First-principles data

Calculations on Ag3Co3Se5S in Cm with DFT-LDA (remark: doubtful: it includes the strain energy of another functional's geometry) yield an energy of mixing from AgCoS2 and AgCoSe2 in the R-3m structure of 5.350 meV/atom.

Calculations on AgCoSeS in Cm with DFT-LDA (remark: doubtful: it includes the strain energy of another functional's geometry) yield an energy of mixing from AgCoS2 and AgCoSe2 in the R-3m structure of -1.799 meV/atom.